Computed values

[r²SCAN+D3(BJ)] monoclinic Nb₇AlB₆ (space group C2), middle pair (remark: doubtful: it includes the strain energy of another functional's geometry): binding energy E_b of the defect pair (negative for attraction) = -0.618 eV
[MACE-MPA-0 (machine-learned potential)] monoclinic In₂Ti₂O₇ (space group C2/m): volume = 14 A^3/atom
[optPBE-vdW] MgLa2Pt3Zn4 (space group C222), Ag substituting for Zn (site 1 of 3), 1 in 12 (remark: doubtful: it includes the strain energy of another functional's geometry): energy of substitution = 0.5 eV
[DFT-HSE06] TiSn₄S₅Se₅, neutral S-on-Se antisite (site 5 of 5) in a sheet, 30-site supercell (remark: doubtful): E_vac − E_CBM = 5.5 eV
[DFT-r2SCAN] rhombohedral In₅Al₃As₈ (space group R3m), Al-site Si (site 1 of 3), 1/9 substitution: cell parameter a = 4.209 angstrom, length of lattice vector c = 82.34 angstrom, mean distance between the dopant and its 4 nearest neighbours = 2.490 angstrom, relative change in volume per atom = 0.147 %
[WC] hexagonal Zr₄InGeN₂(11-20) surface (space group P-6m2), film 8.1 angstroms in thickness: density of states N(E) averaged over approximately E_F ± 0.2 eV = 0.554 states/eV per atom
[DFT-PBEsol] Mg6Sc6Zr2Ti (space group Fmmm): ΔH_f = 0.0 eV atom⁻¹
[BEEF-vdW] TiNb4Mo5 (space group P4/mmm), (110) surface, 9.0 Å film: work function φ = 4.6 eV
[DFT-r2SCAN] GdV4Mn3O12 (space group Im-3) (remark: doubtful: the cell isn't fully relaxed): density of states N(E) averaged over approximately E_F ± 0.4 eV = 0.333 states/eV per atom, spin polarization ratio near the Fermi energy = 99.90 %, maximum local spin moment = 7.019 μB
[DFT-PBEsol] triclinic Cd₃HgS₃Te (space group P1): volume = 27 A^3/atom
[r²SCAN+SOC] monoclinic TiMo₁₁ (space group C2/m): density of states N(E) averaged over approximately E_F ± 0.4 eV = 0.530 states/eV per atom
[HSE06+D3(BJ)] trigonal Ta₂CSeTe (space group P3m1): density of states N(E) averaged over approximately E_F ± 0.2 eV = 0.161 states/eV per atom
[SevenNet-l3i5 (machine-learned potential)] orthorhombic ZnInPO (space group Pmc2₁): compression modulus = 76 GPa
[DFT-HSE06] monoclinic Cd₂ZnS₃ (space group Cc): computed E_g = 2.4 eV
[r²SCAN-L] rhombohedral La₂RuNi₃ (space group R-3m): density of states N(E) averaged over approximately E_F ± 0.4 eV = 0.795 states/eV per atom
[DFT-r2SCAN] tetragonal CoNi₄(100) surface (space group I4/m), film 8.2 angstroms in thickness: average nearest-neighbor distance ⟨d_NN⟩ = 2.387 angstrom, distance between the top and bottom atomic planes of the slab = 7.461 angstrom, shortest interatomic distance d_min = 2.337 angstrom
[DFT-r2SCAN] trigonal Mg₂Ge (space group P31m), neutral H at an interstitial site, 27-site supercell: maximum change in position of a host atom = 0.193 angstrom
[DFT-r2SCAN] orthorhombic LaNiGe₂(001) surface (space group Pnma), film 5.2 angstroms in thickness: average nearest-neighbor distance ⟨d_NN⟩ = 2.516 angstrom, distance between the top and bottom atomic planes of the slab = 3.508 angstrom, shortest interatomic distance d_min = 2.310 angstrom
[DFT-r2SCAN] cubic MgO (space group Fm-3m): cell parameter a = 4.204 angstrom [experiment: a = 4.2 Å (fcc)]
[HISS] orthorhombic RbLiBr₂(100) surface (space group Immm), film 8.5 angstroms in thickness: computed E_g = 5.6 eV
[DFT-HSE06] B2 TiRu, Ti-site Rh, 1/16 substitution: density of states N(E) averaged over approximately E_F ± 0.4 eV = 0.330 states/eV per atom
[HISS] Nb₅Ga₃, thin film exposing the (101) face, ca. 11 Å thick, outermost niobium exchanged for tungsten: computed E_g = 0.0 eV
[r²SCAN+rVV10] tetragonal Ti₃NiAgAl (space group I4/mmm): ΔH_f = -0.2 eV atom⁻¹
[PET-OMat-S+D3(BJ) (machine-learned potential)] monoclinic In₅AlAs₆ (space group C2), neutral As-on-In antisite (site 4 of 5), vs. pure elements, 36 atoms/cell: ΔE_f = 1.5 eV
[DFT-PBEsol] Cu4In4TeSe3S4 (space group P1): average distance from Te to its 4 nearest neighbors = 2.745 angstrom
[optB88-vdW] tetragonal Ti₅Ru₄Rh (space group P4/mmm) (remark: doubtful: it includes the strain energy of another functional's geometry): ΔH_f = -0.8 eV atom⁻¹
[PET-OMat-S (machine-learned potential)] trigonal HfTaS₂Se₂ (space group P3m1), neutral S-on-Se antisite (next to 3 Hf), vs. pure elements, 24 atoms/cell (remark: doubtful: it includes the strain energy of another functional's geometry): ΔE_f = -0.5 eV
[rVV10] monoclinic Ge₂PtSe₂Te₂ (space group C2/m), 2D form, 1 monolayer: conduction-band effective mass = 0.25 m₀
[DFT-r2SCAN] monoclinic Mg₂Zn₂Te₃Se (space group Pm): computed E_g = 2.1 eV
[DFT-HSE06] triclinic CuInBrI₃ (space group P1), In-site Al, 1/5 substitution: computed largest spacing between adjacent energy levels near the Fermi level = 2.707 eV, computed ε(lowest unoccupied) − ε(highest occupied) = 2.707 eV
[BEEF-vdW] tetragonal La₂PdCu₃Ge₄ (space group P-4m2), neutral Pd-on-Cu antisite (5-fold site), 30-site supercell: density of states N(E) averaged over approximately E_F ± 0.4 eV = 0.461 states/eV per atom
[PET-OMat-S (machine-learned potential)] IrNiSi (space group F-43m), (110) surface, 7.7 Å film: surface formation energy = 2.0 J m⁻²